Calculated properties

We ran DFT (r2SCAN) on WTl₂O₆ [Pbca] and found that its volume is 13.3 Å³/atom.
We ran DFT (r2SCAN) on HfPd₂O₅ [P-1] and found that its volume is 11.5 Å³/atom.